Computed values

Compound  Space group  System  Method  Remark  Result
ferroelectric orthorhombic (Pca2_1) Hf$_{0.25}$Zr$_{0.75}$O$_{2}$ with 1.56% uncompensated oxygen vacancies (per O site)  -  fully relaxed, one Zr$_{24}$Hf$_{8}$O$_{63}$ special quasirandom structure (SQS), single-domain, x_1 along the long axis and x_3 along P, with P referenced to fluorite  hybrid DFT (HSE06)  not checked against measurements  piezoelectric constant d33 -2.3 pm/V; piezoelectric constant d31 -3.6 pm/V; piezoelectric constant d32 -2.2 pm/V; piezoelectric constant d15 -3.4 pm/V; piezoelectric constant d24 6.7 pm/V; piezoelectric constant d33,f of a clamped film (along c) -3.94 pm/V
additional F atom in a-MoN  -  most stable site in one supercell, with Mo atoms at 2.12, 2.13 and 2.30 Å  DFT (r2SCAN)  a most stable site has a host atom moved to another place, and a lower one may have been missed; a learned potential made the glass  Bader charge of F -0.76 e; rough partial volume of F 5.6 Å³; largest displacement of a host atom (one of N) 2.17 Å
hydrogenated amorphous silicon carbon nitride (SiCN:H) with 39 at.% H (model composition Si$_{36}$N$_{22}$C$_{28}$H$_{54}$)  -  reaction Si-N + HCl → Si-Cl + H-N of one molecule with one Si-N bond, at one 1.79 Å bond picked for a low product and as typical, with the attacked Si bonded to 4 N, and the leaving N to 3 Si at angles of 112° and 127° to the bond  PBE0-D3(BJ) on r²SCAN+rVV10 geometries  not checked against measurements; the glass is a bond-switching model  energy of the molecule beside the bond before it reacts (relative to the free gas and the empty glass) -0.36 eV
As2Se3  C2/m  Cl on Se's site, on the 4i site with 3 As neighbours at a mean 2.62 Å, with the pure elements as reservoirs  rev-vdW-DF2 with HSE06 band edges  not checked against measurements  formation energy with Fermi level in mid gap -0.73 eV; most stable charge with Fermi level in mid gap 1 e
gaseous Sb(vinyl)⁻  -  doublet, anion of: vinylantimony  ωB97X-D3(BJ)  -  Sb-C distance (center to ligand) 2.132 Å
amorphous InGaZnO_x (In/Ga/Zn molar ratio 3/1/2)  -  In atom (bonded to 5 O; to 6 O without the defect; 3.59 Å from the defect) at an O vacancy (charge +2; the missing O was bonded to 3 In and 1 Zn; nearest metals Zn at 1.9 Å, In at 2.3 Å, In at 2.4 Å, In at 2.6 Å and In at 3.4 Å)  LAK on r²SCAN geometries  such values missed their lab check, which had only other elements; a learned potential made the glass; includes a lasting rearrangement of the glass  quadrupole coupling C_Q of ¹¹⁵In -190 MHz
Ni_Rh substitutional defect 0.8 Å beneath the Si-terminated MnP-type RhSi(011) surface  -  crystal axes b, a, c in order of increasing length  BEEF-vdW on rescaled rev-vdW-DF2 geometries  the same calculation in rev-vdW-DF2 missed its lab check on pure metals  substitution energy (Ni taken from ferromagnetic solid Ni, Rh returned to solid Rh) 0.53 eV; segregation energy (from the like site 3.3 Å deep, negative if this site is favored) -0.10 eV
TiSi  Pnma  V$_{\mathrm{Ti}}$ defect  r²SCAN + transition-state theory with r²SCAN vibrations  this method missed its lab check on diffusion in compounds  log10 of the defect's own diffusion coefficient in cm²/s at 300 °C (along a) -31.3
gaseous ScCl2  -  name: scandium dichloride  ωB97M-V without VV10//ωB97X-D3(BJ)  -  dipole moment 0.05 D
amorphous In-Ga mixed oxide with a molar In-to-Ga ratio of 1:1  -  O atom (of a hydroxyl; neighbours In at 2.18 Å (which has 6 O), In at 2.22 Å (6 O), In at 2.38 Å (7 O); H at 0.980 Å; 0.98 Å from the defect) at interstitial H (charge +1; as a hydroxyl; nearest metals In at 2.6 Å, In at 2.7 Å, In at 2.7 Å, In at 3.0 Å and Ga at 3.0 Å), spectrum broadened by 1 eV, photon energies calibrated using the experimental ZnO peak  r²SCAN with a full core hole  not checked against measurements; a learned potential made the glass; includes a lasting rearrangement of the glass  peak cross-section of the O K-edge absorption (1st of 3 peaks) 1.26 Mb; peak cross-section of the O K-edge absorption (2nd of 3 peaks) 1.13 Mb; peak cross-section of the O K-edge absorption (3rd of 3 peaks) 0.29 Mb
dissociation of adsorbed CH$_{2}$ into CH* and H* on Si-terminated Mo$_{3}$Si(110)  -  -  rev-vdW-DF2  not checked against measurements  reaction energy (each species adsorbed separately) 0.31 eV
gaseous Ru(C2H4)(CO)4  -  -  PBE0-D3(BJ)  -  dipole moment 1.25 D; HOMO energy -6.77 eV; calculated HOMO-LUMO gap 5.33 eV; zero-point energy 230.8 kJ/mol; standard entropy at 298 K 456 J/(mol K); harmonic wavenumber of the strongest infrared band 2122 cm-1
gas-phase dissociative ionization e⁻ + Ti(tBu)Cl3 → Ti(tBu)Cl2⁺ + Cl + 2 e⁻  -  -  ωB97M-V//ωB97X-D3(BJ)  not checked against measurements  thermochemical threshold energy at 0 K 11.36 eV
SiOCH model surface of methylated a-SiO$_{2}$ (2.8 Si-CH$_{3}$/nm², 1.4 OH/nm²)  -  reaction O-[C3H9Si]* + AlEt3 → O-AlEt2* + [C3H9Si]Et (AlEt3 = triethylaluminium) at a full inhibitor layer of (dimethylamino)trimethylsilane (bound by SiMe3(NMe2) + H* → SiC3H9* + C2H7N; 0.7 per nm²), A = 1.45 nm², P = 10 Pa  transition-state theory on HSE06-D3(BJ)//r²SCAN+rVV10  not checked against measurements; one patch of a glass that a learned potential made; the slab may have a lower form; with estimated vibrations  log10 of the net rate per site in s⁻¹, ignoring competing reactions (150 °C) -15.1; log10 of the net rate per site in s⁻¹, ignoring competing reactions (250 °C) -13.0; log10 of the net rate per site in s⁻¹, ignoring competing reactions (350 °C) -11.6
extra Cu atom in amorphous SiOₓ with x = 1.5  -  net charge 0, mean of per-cell minimum-energy sites  PBEsol on r²SCAN geometries  not checked against measurements; the glass is a bond-switching model; the glass settled further in some cells  solution energy (against bulk Cu) 2.46 eV; solution energy (against a free Cu atom) -1.61 eV
gaseous As(NCO)3  -  name: tris(isocyanato)arsine  ωB97M-V//ωB97X-D3(BJ)  -  change in the cation's energy on relaxing from the neutral's geometry -0.66 eV
HF adsorbed on hydroxylated monoclinic ZrO2(001), with 7.5 bridging OH per nm²  -  coverage 0.93 per nm², intact  r²SCAN+rVV10  not checked against measurements; at best metastable, as a reacted form is lower in r2SCAN+rVV10  adsorption energy (negative if bound) -0.60 eV
bare amorphous HfO2  -  surface O atom (bonded to 2 Hf; 0.5 Å below the surface's top heavy atom; one of 2 alike)  PBEsol ΔSCF on r²SCAN+rVV10 geometries  its lab check passed, but had no case like this; one small patch, and a learned potential made the glass  core-level O 1s binding energy (from the vacuum level, calibrated to one measured line) 534.75 eV; core-level O 1s binding-energy shift (relative to the substrate's own line) -1.03 eV
perovskite BaTiO3  -  (001) film clamped to the lattice of SrVO3, space group P4mm, pseudocubic axes a ≤ b  r²SCAN+rVV10  not checked against measurements  mean polar displacement of Ti along a 0.000 Å; mean polar displacement of Ti along b 0.000 Å; mean polar displacement of Ti along c 0.318 Å
OH-terminated amorphous InGaZnO$_{4}$ (6.9 OH nm⁻²)  -  surface Ga atom (bonded to 3 O, and to F of the adsorbate; 1.5 Å below the adsorbate-free surface's top heavy atom) beside reacted NF3 (split into FNO (with O from the slab, with no bond to the surface), F (on Ga and Zn) and F (on Ga)), adsorption density 0.86 nm⁻²  r²SCAN ΔSCF on r²SCAN+rVV10 geometries  its lab check passed, but had no case like this; one small patch, and a learned potential made the glass; the surface is metastable, as it has a lower form; other products may be lower  core-level Ga 2p3/2 binding-energy shift (relative to the substrate's own line) 0.77 eV; initial-state part of the Ga 2p3/2 shift (relative to the substrate's own line) 0.20 eV; final-state (screening) part of the Ga 2p3/2 shift (relative to the substrate's own line) 0.57 eV
Sr + Ir system (two neutral atoms in free space)  -  state: lowest found, energy reference: free atoms  scalar-relativistic ωB97M-V  not checked against measurements; lacks spin-orbit coupling, which matters here  interaction energy (1.8 Å apart) 2.316 eV; interaction energy (2 Å apart) -0.381 eV; interaction energy (2.2 Å apart) -1.510 eV
M-phase (P21/c) Hf$_{0.5}$Zr$_{0.5}$O$_{2}$ ($\bar{1}$11) film with 6 layers of metal ions and vacuum on both sides  -  Hf and Zr in alternate planes, bare, doped with 1 Ti for Hf per 44 Å² cell, dopants in the middle layers  one-shot HSE06 on r²SCAN+rVV10 orbitals and geometries  not checked against measurements  solution energy (taking up rutile TiO2 and giving off monoclinic HfO2) 0.405 eV per Ti
the reaction cyclo[CCHCHCH(O)CHCH]* → cyclo[CCCHCH(O)CHCH]* + H* on Ru(10-15)  -  -  rev-vdW-DF2  this method missed its lab check  activation barrier from the adsorbed reactant 0.73 eV
O$_{3}$/Pt(111) adsorption system  -  -  RPBE//rev-vdW-DF2  the same calculation in rev-vdW-DF2 missed its lab check  adsorption energy (negative if bound) -1.02 eV; formation energy (against H2O(g) and H2(g)) 7.54 eV
gaseous Nb(NtBu)H⁻  -  quartet, anion of: (tert-butylimido)hydridoniobium  ωB97X-D3(BJ)  a ground state's spin is unsure  Hirshfeld charge on the Nb atom -0.10 e; Hirshfeld charge on the tert-butylimido ligand -0.60 e; Hirshfeld charge on the lone H on the central Nb -0.31 e; Hirshfeld spin population on the Nb atom 2.95; Hirshfeld spin population on the tert-butylimido ligand 0.01; Hirshfeld spin population on the lone H on the central Nb 0.04
gas-phase reaction Al(N(CH3)2)2F → AlH(N(CH3)2)F + CH3NCH2  -  -  ωB97M-V//PBE0-D3(BJ)  not checked against measurements  reaction enthalpy at 298 K 164.3 kJ/mol
otherwise H-covered Si(001)-2×1  -  reaction Si2H6(g) → SiH3* + SiH3* (dissociative adsorption; SiH3 goes to the Si atom and SiH3 to the C atom) at the two atoms of one dimer (bare Si and bare C), 2.36 nm² cell  ωB97M-V//r²SCAN+rVV10 with a CCSD(T) cluster correction  not checked against measurements  adsorption energy before reaction (negative if bound) -0.56 eV; reaction energy (from the separated reactants to the product) -2.75 eV
amorphous InGaZnO_x (In/Ga/Zn molar ratio 4/2/3)  -  O atom (bonded to 2 In and 1 Zn; to 2 In and 2 Zn without the defect; 2.73 Å from the defect) at an O vacancy (charge 0; the missing O was bonded to 3 In; nearest metals In at 1.5 Å, In at 2.1 Å, In at 2.5 Å, Zn at 2.8 Å and Zn at 3.3 Å)  HSE06 on r²SCAN geometries  such values missed their lab check; a learned potential made the glass  quadrupole coupling C_Q of ¹⁷O 3.85 MHz
gas-phase proton-transfer reaction AlF$_{3}$ + CH$_{3}$OH → Al(CH$_{3}$O)F$_{2}$ + HF  -  -  CCSD(T)//ωB97X-D3(BJ)  -  reaction enthalpy at 298 K 42.6 kJ/mol
bare Ir(111) surface  -  F atom (bonded to Mo; F-Mo 1.86 Å) of intact adsorbed MoF6, adsorption density 0.98 nm⁻²  RPBE ΔSCF on r²SCAN+rVV10 geometries  its lab check passed, but had no case like this; partly dissociated, with a bond stretched by over 18%; a charge-transfer final state, so the main line may lie higher  core-level F 1s binding energy (from the Fermi level, calibrated to one measured line) 682.87 eV
AlN(10$\bar{1}$0) surface with every topmost Al capped by one NH$_{2}$ and every topmost N by one H  -  surface N atom (bonded to 2 H and Al, and to Al of the adsorbate; donating 2 H bonds to N; level with the adsorbate-free surface's top heavy atom; one of 2 alike) beside the adsorbed product of the step N-H* + AlBr3 → N-AlBr2* + HBr, adsorption density 1.08 nm⁻²  r²SCAN on r²SCAN+rVV10 geometries  the product may have lower forms  Bader charge of N (ground state) -1.73 e; Bader charge of N (with the core hole, counting its charge) -1.50 e; range of the initial-state N 1s shifts over the like atoms (highest less lowest) 0.10 eV
CH$_{3}$C(O)$_{2}$CHC(CH$_{3}$)O* + O* -> CH$_{3}$C(O)$_{2}$CHC(CH$_{2}$)O* + OH* on Mo (110)  -  -  rev-vdW-DF2  not checked against measurements  reaction energy (each species adsorbed separately) 0.59 eV